r2SCAN+D4 run on AlZn₃ (space group C2/m), biaxially strained by +1% in the (010) plane finished: density of states within about 0.2 eV of the Fermi level = 0.274 states/eV per atom, mean Fermi velocity = 13.86 10⁵ m/s